First-principles data

Task: estimate the PET-OMat-S (machine-learned potential) result for Ru2Ni2Co (No. 71).
Answer: cell volume per atom 12.0 Å³ per atom

Task: estimate the MACE-MPA-0 (machine-learned potential) result for NbAu5 (No. 65) (-2.4% uniaxial strain along [001], other dimensions held) (remark: doubtful: it relaxed to a cell whose proportions differ from the given one's by over 8%).
Answer: minimum optical phonon frequency ω_min at the Γ point (imaginary modes negative) 61.65 cm⁻¹